Relaxed structures from a DFT study of Ti on Si's site at the C core of the Lomer edge dislocation in SiC (F-43m)

They can include metastable forms and reference structures, such as a clean host or a free molecule. Learned potentials proposed many of the starting structures, and made any amorphous part.

The defect in the dipole's cell (C280Si279Ti, charge +2), relaxed in r2SCAN:
560
Lattice="15.3561 -15.482 -1.5404 15.3562 15.482 1.5401 0 0 12.3218" pbc="T T T"
Si 15.318 -13.818 0
C 16.965 -12.725 0
C 13.925 -12.64 0
Si 15.75 -9.393 0
Si 18.827 -9.445 0
Si 12.745 -9.308 0.001
Si 9.734 -9.193 0.001
C 20.431 -8.357 0
C 14.281 -8.258 0
C 17.314 -8.304 0
C 8.19 -8.19 0.001
C 11.274 -8.201 0.001
Si 6.647 -5.155 0.001
Si 9.726 -5.155 0
Si 12.736 -5.066 0
Si 15.731 -4.986 0
Si 18.816 -4.954 -0.001
Si 21.96 -4.891 -0.001
Si 25.12 -4.891 0
C 8.186 -4.174 0.001
C 5.175 -4.056 0.001
C 11.198 -4.055 0
C 14.165 -3.902 0
C 17.215 -3.859 0
C 20.336 -3.795 -0.001
C 26.745 -3.795 0
C 23.539 -3.699 -0.001
Si 7.034 -1.037 0
Si 9.335 -1.036 0
Si 4.172 -0.675 0
Si 12.196 -0.674 0
Si 1.117 -0.582 0
Si 15.248 -0.581 0
Si 18.348 -0.519 -0.001
Si 28.718 -0.511 0.004
Si 21.514 -0.389 -0.007
Si 25.531 -0.413 -0.036
C 15.051 -14.903 1.54
Si 14.08 -11.551 1.547
Si 17.124 -11.631 1.541
C 18.758 -10.563 1.54
C 15.666 -10.486 1.541
Si 8.188 -7.173 1.54
Si 11.276 -7.177 1.541
Si 14.291 -7.189 1.541
Si 17.324 -7.193 1.54
Si 20.432 -7.21 1.54
Si 23.542 -7.216 1.54
C 6.64 -6.173 1.54
C 9.735 -6.172 1.541
C 12.78 -6.113 1.54
C 15.79 -6.078 1.54
C 18.866 -6.077 1.54
C 21.986 -6.041 1.54
Si 8.185 -3.17 1.54
Si 5.247 -3.013 1.541
Si 11.123 -3.012 1.54
Si 14.039 -2.818 1.54
Si 17.091 -2.76 1.54
Si 20.241 -2.679 1.539
Si 26.834 -2.677 1.54
Si 23.525 -2.555 1.54
C 6.768 -2.046 1.541
C 9.602 -2.045 1.54
C 3.924 -1.756 1.541
C 12.445 -1.755 1.54
C 15.465 -1.668 1.54
C 18.557 -1.612 1.54
C 28.515 -1.607 1.541
C 21.76 -1.485 1.538
C 25.298 -1.478 1.54
Si 6.232 1.435 1.54
Si 10.14 1.436 1.54
Si 3.046 1.598 1.541
Si 13.33 1.598 1.54
Si 16.425 1.66 1.54
Si 19.453 1.749 1.539
Si 27.671 1.792 1.541
Ti 24.954 1.857 1.542
Si 22.299 2.084 1.536
C 8.187 2.407 1.54
C 4.775 2.654 1.541
C 11.599 2.653 1.54
C 14.773 2.754 1.54
C 17.836 2.824 1.54
C 20.743 3.032 1.541
C 26.44 3.134 1.541
C 23.631 3.287 1.541
Si 6.621 5.94 1.54
Si 9.753 5.94 1.54
Si 12.906 6.035 1.54
Si 15.987 6.082 1.54
Si 18.997 6.164 1.54
Si 22.011 6.277 1.541
C 8.187 7.106 1.54
C 11.301 7.124 1.541
C 14.421 7.173 1.541
C 17.458 7.215 1.541
C 20.468 7.271 1.541
Si 18.994 10.413 1.541
Si 12.913 10.527 1.541
Si 15.998 10.493 1.541
C 14.512 11.624 1.542
C 17.563 11.577 1.541
C 12.69 -10.355 1.552
Si 15.311 -13.819 3.082
C 13.909 -12.65 3.081
C 16.962 -12.726 3.081
Si 15.75 -9.392 3.082
Si 18.827 -9.445 3.081
Si 12.747 -9.302 3.087
Si 9.732 -9.19 3.084
C 20.43 -8.357 3.08
C 14.282 -8.255 3.084
C 17.314 -8.304 3.081
C 8.188 -8.188 3.081
C 11.274 -8.198 3.082
Si 6.646 -5.155 3.08
Si 9.726 -5.154 3.08
Si 12.736 -5.066 3.08
Si 15.731 -4.986 3.081
Si 18.816 -4.954 3.08
Si 21.96 -4.891 3.08
Si 25.12 -4.891 3.08
C 8.186 -4.174 3.081
C 5.174 -4.056 3.081
C 11.197 -4.054 3.081
C 14.165 -3.902 3.08
C 17.215 -3.858 3.081
C 20.336 -3.795 3.08
C 26.745 -3.795 3.08
C 23.539 -3.699 3.081
Si 7.034 -1.038 3.081
Si 9.336 -1.036 3.08
Si 4.172 -0.676 3.081
Si 12.196 -0.674 3.08
Si 1.117 -0.582 3.081
Si 15.248 -0.582 3.08
Si 18.348 -0.519 3.08
Si 28.718 -0.512 3.077
Si 21.513 -0.39 3.082
Si 25.533 -0.414 3.115
C 5.892 0.377 3.081
C 10.478 0.378 3.081
C 2.789 0.515 3.081
C 13.579 0.516 3.08
C 16.67 0.575 3.081
C 19.767 0.667 3.081
C 27.289 0.69 3.076
C 22.751 1.016 3.128
Si 8.187 3.574 3.08
Si 4.906 3.759 3.081
Si 11.469 3.758 3.08
Si 14.611 3.847 3.08
Si 17.663 3.914 3.08
Si 20.619 4.104 3.081
Si 26.493 4.132 3.09
Si 23.575 4.284 3.083
C 6.595 4.779 3.08
C 9.78 4.779 3.08
C 12.975 4.917 3.08
C 16.075 4.988 3.08
C 19.064 5.102 3.078
C 22.034 5.256 3.076
C 25.081 5.283 3.084
Si 11.297 8.271 3.08
Si 14.408 8.285 3.08
Si 17.444 8.286 3.08
Si 20.459 8.299 3.079
C 9.742 9.442 3.08
C 12.864 9.403 3.08
C 15.942 9.399 3.081
C 18.953 9.364 3.08
Si 14.632 12.724 3.081
Si 17.686 12.662 3.081
C 16.258 13.814 3.081
C 24.264 0.956 3.286
C 15.059 -14.906 4.621
Si 14.075 -11.559 4.623
Si 17.122 -11.632 4.621
C 18.756 -10.563 4.621
C 15.662 -10.489 4.621
C 12.68 -10.366 4.623
Si 8.186 -7.172 4.621
Si 11.275 -7.175 4.622
Si 14.291 -7.188 4.623
Si 17.324 -7.193 4.621
Si 20.432 -7.21 4.621
Si 23.542 -7.216 4.62
C 6.638 -6.172 4.621
C 9.734 -6.171 4.621
C 12.78 -6.112 4.621
C 15.79 -6.077 4.622
C 18.866 -6.077 4.621
C 21.986 -6.041 4.621
Si 8.185 -3.17 4.621
Si 5.247 -3.014 4.621
Si 11.123 -3.012 4.621
Si 14.039 -2.818 4.62
Si 17.093 -2.759 4.621
Si 20.245 -2.679 4.622
Si 26.843 -2.689 4.627
Si 23.534 -2.56 4.626
C 6.768 -2.046 4.621
C 9.602 -2.046 4.621
C 3.925 -1.756 4.621
C 12.445 -1.754 4.621
C 15.465 -1.667 4.62
C 18.559 -1.611 4.621
C 28.519 -1.607 4.619
C 21.767 -1.49 4.624
C 25.319 -1.509 4.643
Si 6.232 1.435 4.621
Si 10.138 1.436 4.621
Si 3.045 1.598 4.621
Si 13.326 1.598 4.621
Si 16.416 1.66 4.621
Si 19.433 1.754 4.622
Si 27.646 1.766 4.628
Si 22.245 2.113 4.637
C 8.186 2.408 4.621
C 4.775 2.654 4.621
C 11.597 2.653 4.621
C 14.767 2.754 4.621
C 17.82 2.826 4.621
C 20.697 3.05 4.624
C 26.383 3.058 4.626
C 23.542 3.33 4.634
Si 6.621 5.94 4.621
Si 9.753 5.94 4.62
Si 12.905 6.035 4.62
Si 15.985 6.082 4.62
Si 18.994 6.164 4.619
Si 22.008 6.279 4.617
C 8.187 7.106 4.62
C 11.3 7.124 4.62
C 14.42 7.173 4.62
C 17.456 7.215 4.619
C 20.465 7.272 4.617
Si 18.994 10.412 4.62
Si 12.913 10.526 4.62
Si 15.998 10.493 4.62
C 14.512 11.624 4.62
C 17.563 11.577 4.621
Si 24.833 2.11 4.666
Si 15.313 -13.819 6.162
C 13.911 -12.652 6.161
C 16.963 -12.726 6.161
Si 15.748 -9.394 6.161
Si 18.826 -9.445 6.161
Si 12.742 -9.308 6.162
Si 9.732 -9.19 6.161
C 20.43 -8.357 6.161
C 14.279 -8.258 6.161
C 17.312 -8.305 6.161
C 8.186 -8.188 6.161
C 11.273 -8.198 6.161
Si 6.646 -5.156 6.162
Si 9.725 -5.154 6.161
Si 12.736 -5.065 6.161
Si 15.732 -4.985 6.161
Si 18.816 -4.954 6.161
Si 21.961 -4.892 6.162
Si 25.122 -4.893 6.162
C 8.185 -4.174 6.161
C 5.174 -4.056 6.162
C 11.197 -4.054 6.161
C 14.166 -3.901 6.161
C 17.216 -3.858 6.161
C 20.338 -3.796 6.161
C 26.751 -3.803 6.164
C 23.541 -3.703 6.163
Si 7.034 -1.038 6.162
Si 9.336 -1.037 6.161
Si 4.175 -0.676 6.162
Si 12.195 -0.675 6.161
Si 1.123 -0.582 6.162
Si 15.248 -0.582 6.161
Si 18.352 -0.518 6.162
Si 28.732 -0.516 6.163
Si 21.538 -0.378 6.161
Si 25.545 -0.381 6.171
C 5.894 0.377 6.161
C 10.477 0.378 6.161
C 2.793 0.515 6.162
C 13.578 0.516 6.161
C 16.668 0.576 6.161
C 19.768 0.671 6.161
C 27.315 0.673 6.162
C 22.752 1.045 6.175
C 24.328 1.038 6.195
Si 8.186 3.574 6.161
Si 4.905 3.759 6.161
Si 11.467 3.759 6.161
Si 14.607 3.848 6.161
Si 17.655 3.917 6.161
Si 20.602 4.113 6.163
Si 26.484 4.119 6.166
Si 23.543 4.312 6.167
C 6.594 4.779 6.161
C 9.778 4.779 6.161
C 12.973 4.918 6.161
C 16.069 4.99 6.161
C 19.052 5.111 6.161
C 22.01 5.277 6.162
C 25.075 5.28 6.163
Si 11.297 8.271 6.16
Si 14.407 8.285 6.16
Si 17.442 8.286 6.16
Si 20.457 8.299 6.159
C 9.742 9.441 6.16
C 12.864 9.403 6.16
C 15.942 9.399 6.16
C 18.951 9.364 6.16
Si 14.634 12.724 6.16
Si 17.688 12.661 6.161
C 16.261 13.814 6.161
C 15.059 -14.906 7.702
Si 14.075 -11.559 7.7
Si 17.122 -11.632 7.701
C 18.756 -10.563 7.701
C 15.662 -10.489 7.701
C 12.68 -10.365 7.7
Si 8.186 -7.172 7.702
Si 11.275 -7.175 7.701
Si 14.291 -7.187 7.7
Si 17.324 -7.193 7.701
Si 20.432 -7.211 7.701
Si 23.542 -7.217 7.701
C 6.638 -6.172 7.702
C 9.734 -6.171 7.702
C 12.78 -6.112 7.701
C 15.79 -6.077 7.7
C 18.866 -6.078 7.7
C 21.986 -6.043 7.701
Si 8.185 -3.17 7.702
Si 5.247 -3.014 7.702
Si 11.123 -3.012 7.702
Si 14.04 -2.818 7.702
Si 17.094 -2.759 7.701
Si 20.248 -2.676 7.7
Si 26.84 -2.681 7.701
Si 23.54 -2.554 7.701
C 6.768 -2.047 7.702
C 9.602 -2.046 7.701
C 3.926 -1.757 7.702
C 12.445 -1.755 7.701
C 15.466 -1.668 7.701
C 18.56 -1.612 7.701
C 28.525 -1.612 7.702
C 21.77 -1.487 7.7
C 25.319 -1.494 7.701
Si 6.233 1.435 7.702
Si 10.138 1.436 7.702
Si 3.046 1.598 7.702
Si 13.325 1.598 7.701
Si 16.415 1.661 7.701
Si 19.434 1.756 7.701
Si 27.65 1.762 7.702
Si 22.249 2.113 7.7
Si 24.836 2.117 7.702
C 8.186 2.407 7.701
C 4.775 2.654 7.702
C 11.596 2.653 7.701
C 14.765 2.755 7.701
C 17.818 2.827 7.701
C 20.697 3.052 7.702
C 26.388 3.057 7.702
C 23.541 3.336 7.702
Si 6.62 5.94 7.701
Si 9.752 5.94 7.701
Si 12.903 6.035 7.701
Si 15.982 6.083 7.701
Si 18.988 6.169 7.701
Si 21.999 6.288 7.702
C 8.186 7.105 7.701
C 11.299 7.124 7.701
C 14.418 7.174 7.701
C 17.452 7.219 7.702
C 20.458 7.279 7.702
Si 18.994 10.411 7.702
Si 12.915 10.523 7.702
Si 15.999 10.492 7.701
C 14.513 11.623 7.701
C 17.564 11.576 7.702
Si 15.31 -13.819 9.241
C 13.909 -12.65 9.242
C 16.962 -12.726 9.242
Si 15.75 -9.393 9.24
Si 18.827 -9.445 9.241
Si 12.747 -9.302 9.236
Si 9.732 -9.189 9.239
C 20.43 -8.357 9.241
C 14.282 -8.255 9.238
C 17.314 -8.304 9.241
C 8.188 -8.188 9.242
C 11.274 -8.198 9.24
Si 6.647 -5.155 9.243
Si 9.726 -5.155 9.243
Si 12.736 -5.066 9.242
Si 15.732 -4.986 9.241
Si 18.816 -4.954 9.24
Si 21.961 -4.892 9.24
Si 25.122 -4.893 9.24
C 8.186 -4.174 9.242
C 5.175 -4.056 9.242
C 11.197 -4.055 9.242
C 14.165 -3.902 9.241
C 17.216 -3.859 9.241
C 20.337 -3.797 9.239
C 26.751 -3.803 9.238
C 23.541 -3.704 9.239
Si 7.035 -1.037 9.242
Si 9.335 -1.037 9.242
Si 4.175 -0.676 9.242
Si 12.195 -0.674 9.242
Si 1.123 -0.582 9.242
Si 15.248 -0.582 9.241
Si 18.352 -0.518 9.241
Si 28.731 -0.515 9.241
Si 21.539 -0.378 9.238
Si 25.544 -0.381 9.23
C 5.893 0.377 9.242
C 10.477 0.378 9.242
C 2.793 0.515 9.242
C 13.578 0.516 9.241
C 16.668 0.576 9.241
C 19.768 0.671 9.24
C 27.315 0.673 9.241
C 22.751 1.045 9.228
C 24.328 1.038 9.21
Si 8.186 3.574 9.242
Si 4.905 3.759 9.242
Si 11.467 3.759 9.242
Si 14.607 3.848 9.241
Si 17.655 3.917 9.241
Si 20.602 4.113 9.239
Si 26.484 4.119 9.238
Si 23.543 4.312 9.237
C 6.594 4.779 9.242
C 9.778 4.779 9.242
C 12.973 4.918 9.242
C 16.068 4.99 9.241
C 19.051 5.111 9.242
C 22.011 5.277 9.242
C 25.075 5.281 9.241
Si 11.298 8.269 9.242
Si 14.408 8.283 9.242
Si 17.442 8.287 9.243
Si 20.457 8.299 9.245
C 9.743 9.438 9.241
C 12.866 9.4 9.241
C 15.942 9.4 9.243
C 18.952 9.364 9.244
Si 14.636 12.722 9.242
Si 17.689 12.661 9.242
C 16.263 13.813 9.242
Si 24.833 2.11 10.737
C 15.05 -14.904 10.783
Si 14.079 -11.551 10.775
Si 17.124 -11.631 10.781
C 18.758 -10.563 10.782
C 15.666 -10.486 10.781
C 12.69 -10.355 10.771
Si 8.188 -7.173 10.783
Si 11.276 -7.177 10.782
Si 14.291 -7.189 10.781
Si 17.324 -7.193 10.781
Si 20.432 -7.21 10.781
Si 23.542 -7.216 10.781
C 6.64 -6.173 10.783
C 9.735 -6.172 10.782
C 12.78 -6.113 10.782
C 15.79 -6.079 10.781
C 18.866 -6.077 10.781
C 21.986 -6.041 10.781
Si 8.185 -3.17 10.782
Si 5.247 -3.013 10.783
Si 11.123 -3.012 10.782
Si 14.039 -2.818 10.782
Si 17.093 -2.759 10.781
Si 20.246 -2.679 10.778
Si 26.842 -2.688 10.774
Si 23.534 -2.56 10.775
C 6.768 -2.046 10.782
C 9.602 -2.046 10.782
C 3.925 -1.756 10.782
C 12.445 -1.755 10.782
C 15.465 -1.668 10.782
C 18.559 -1.612 10.781
C 28.519 -1.607 10.785
C 21.767 -1.491 10.775
C 25.319 -1.51 10.758
Si 6.232 1.435 10.782
Si 10.138 1.436 10.782
Si 3.044 1.598 10.782
Si 13.326 1.598 10.782
Si 16.416 1.661 10.781
Si 19.433 1.755 10.779
Si 27.645 1.767 10.775
Si 22.245 2.114 10.764
C 8.186 2.407 10.782
C 4.775 2.654 10.782
C 11.597 2.653 10.782
C 14.766 2.755 10.781
C 17.819 2.826 10.781
C 20.697 3.05 10.779
C 26.384 3.059 10.777
C 23.542 3.33 10.771
Si 6.621 5.94 10.782
Si 9.753 5.939 10.782
Si 12.905 6.035 10.782
Si 15.985 6.082 10.783
Si 18.994 6.164 10.784
Si 22.008 6.279 10.786
C 8.187 7.105 10.782
C 11.3 7.124 10.782
C 14.42 7.173 10.783
C 17.456 7.216 10.784
C 20.465 7.272 10.787
Si 18.994 10.412 10.784
Si 12.915 10.523 10.781
Si 15.999 10.493 10.783
C 14.513 11.623 10.784
C 17.564 11.577 10.783
C 24.265 0.958 12.12
C 5.891 0.377 12.322
C 10.478 0.378 12.322
C 2.789 0.515 12.323
C 13.579 0.516 12.322
C 16.668 0.575 12.321
C 19.766 0.667 12.32
C 27.289 0.69 12.327
C 22.747 1.016 12.275
Si 8.187 3.574 12.322
Si 4.906 3.759 12.322
Si 11.469 3.758 12.322
Si 14.611 3.847 12.322
Si 17.662 3.915 12.322
Si 20.619 4.104 12.32
Si 26.492 4.132 12.314
Si 23.575 4.285 12.32
C 6.595 4.779 12.322
C 9.78 4.779 12.322
C 12.975 4.917 12.322
C 16.074 4.988 12.322
C 19.064 5.102 12.325
C 22.034 5.256 12.328
C 25.081 5.284 12.32
Si 11.298 8.271 12.322
Si 14.408 8.285 12.323
Si 17.444 8.287 12.323
Si 20.459 8.299 12.325
C 9.742 9.441 12.322
C 12.865 9.403 12.323
C 15.943 9.399 12.323
C 18.953 9.364 12.324
Si 14.634 12.725 12.324
Si 17.688 12.662 12.323
C 16.261 13.814 12.323
